Computed values

With PET-OMAD-S (machine-learned potential), we obtain for ordered Mg0.5Hg0.5S in Pmc2_1 a ΘD (elastic) of 203.1 K.

Calculations on Ba3Sc2O6 in I4/mmm with PBEsol yield a ΘD (elastic) of 386.1 K.

With PBEsol, we obtain for KAlF2Cl2 in P4/mmm a ΘD (elastic) of 453.4 K.

With PBEsol, we obtain for OsCu5 in Cmmm a ΘD (elastic) of 335.3 K.